compound & space group & system & method & remark & result \\
\hline
CaIrPtSi$_2$ & P4/nmm, tetragonal & neutral interstitial Si, periodic cell with 30 atoms & r²SCAN & - & electronic density of states near the Fermi level (within about 0.4 eV) 0.290 states/eV per atom \\
NbMo4WCN5 & Pm & - & PBEsol & - & electronic density of states near the Fermi level (within about 0.4 eV) 0.423 states/eV per atom; energy relative to the composition-weighted average of NbW$_5$CN$_5$ and NbMo$_5$CN$_5$ in their Pm forms -10.19 meV/atom \\
BaNi4Au8 & I4/mmm & neutral Ni interstitial, 26-atom cell & PBEsol & doubtful: it relaxed to a cell whose proportions differ from the given one's by over 8% & electronic density of states near the Fermi level (within about 0.4 eV) 0.897 states/eV per atom \\
A15 Cr$_3$Ge & - & W at the Cr position, 1/24 substitution & GAM & - & electronic density of states near the Fermi level (within about 0.4 eV) 0.787 states/eV per atom \\
AsNi$_5$Pb & P4/mmm, tetragonal & - & vdW-DF & - & electronic density of states near the Fermi level (within about 0.4 eV) 0.564 states/eV per atom \\
Ni3In & P63/mmc & - & HSE06 & - & electronic density of states near the Fermi level (within about 0.4 eV) 0.328 states/eV per atom; spin polarisation of the electronic states near the Fermi level -27.78 %; highest spin moment of any atom 0.738 μB \\
PtS$_6$Ta$_2$ & C2/m, monoclinic & - & SOGGA & - & electronic density of states near the Fermi level (within about 0.4 eV) 0.153 states/eV per atom \\
BiC$_4$Ga$_4$Ta$_7$ & P$\bar{3}$m1, trigonal & pair in the far arrangement & PBEsol & - & electronic density of states near the Fermi level (within about 0.4 eV) 0.404 states/eV per atom \\
PSSc$_4$Se$_2$ & P2/m, monoclinic & neutral Se-on-S antisite defect, periodic cell with 32 atoms & r²SCAN+SOC & - & electronic density of states near the Fermi level (within about 0.4 eV) 0.452 states/eV per atom \\
Mg$_2$Pt$_9$Sb & P4/mmm, tetragonal & neutral vacancy on the Pt sublattice (site 2 of 4), periodic cell with 24 atoms & r²SCAN+SOC & - & electronic density of states near the Fermi level (within about 0.4 eV) 0.573 states/eV per atom \\
FePt$_9$Zr$_2$ & P4/mmm, tetragonal & - & PBEsol & not the ground state & electronic density of states near the Fermi level (within about 0.4 eV) 0.627 states/eV per atom; spin polarisation of the electronic states near the Fermi level -29.78 %; highest spin moment of any atom 3.467 μB \\
AuIn$_2$La$_3$Mg$_3$ & P31m, trigonal & neutral vacancy on the La sublattice, periodic cell with 27 atoms & PBEsol & - & electronic density of states near the Fermi level (within about 0.4 eV) 0.872 states/eV per atom \\
Au2InSn3 & P-6m2 & Sb substituting for Sn (site 4 of 4), 1 in 18 & LDA & - & electronic density of states near the Fermi level (within about 0.4 eV) 0.440 states/eV per atom \\
Au$_5$Cu$_3$Sn$_8$ & P$\bar{3}$m1, trigonal & - & HISS & - & electronic density of states near the Fermi level (within about 0.4 eV) 0.286 states/eV per atom \\
CrFeNi$_6$ & P4/mmm, tetragonal & neutral Cr-on-Ni antisite defect (next to 4 Cr and 8 Ni), periodic cell with 32 atoms & r²SCAN+rVV10 & - & electronic density of states near the Fermi level (within about 0.4 eV) 0.793 states/eV per atom; spin polarisation of the electronic states near the Fermi level 10.54 %; M$_{tot}$ per cell 38.93 μB; highest spin moment of any atom 3.199 μB \\
O$_5$Sc$_4$ & I4/m, tetragonal & neutral vacancy on the O sublattice (5-fold site), periodic cell with 36 atoms & r²SCAN & - & electronic density of states near the Fermi level (within about 0.4 eV) 0.323 states/eV per atom \\
Y4P3Se & I4/mmm & neutral P vacancy (site 1 of 2), 32-atom cell & HISS & - & electronic density of states near the Fermi level (within about 0.4 eV) 0.215 states/eV per atom \\
Al$_3$Ir & P6$_3$/mmc, hexagonal & - & HSE12 & - & electronic density of states near the Fermi level (within about 0.4 eV) 0.157 states/eV per atom \\
AlB2-type B$_2$U & - & neutral O interstitial defect, periodic cell with 36 atoms & r²SCAN & - & electronic density of states near the Fermi level (within about 0.4 eV) 0.925 states/eV per atom \\
Ba$_4$CuPt$_7$ & Cmm2, orthorhombic & near configuration & r²SCAN+SOC & - & electronic density of states near the Fermi level (within about 0.4 eV) 0.445 states/eV per atom \\
ordered PtS$_{0.6}$SeTe$_{0.4}$ & P3m1, trigonal & - & optPBE-vdW & - & electronic density of states near the Fermi level (within about 0.4 eV) 0.282 states/eV per atom \\
AlCu$_3$Nb$_2$ & P6$_3$/mmc, hexagonal & Hf at the Nb position, 1/12 substitution & HSE06 & - & electronic density of states near the Fermi level (within about 0.4 eV) 0.520 states/eV per atom; spin polarisation of the electronic states near the Fermi level -32.84 %; M$_{tot}$ per cell 10.82 μB; highest spin moment of any atom 1.335 μB \\
Al$_7$Au$_{16}$Ge & P4/mmm, tetragonal & pair in the far arrangement & r²SCAN+D3(BJ) & - & electronic density of states near the Fermi level (within about 0.4 eV) 0.233 states/eV per atom; defect pairing energy (negative when pairing is favourable) 0.026 eV \\
IrRhNiAl3 & P3m1 & - & HISS & - & electronic density of states near the Fermi level (within about 0.4 eV) 0.369 states/eV per atom \\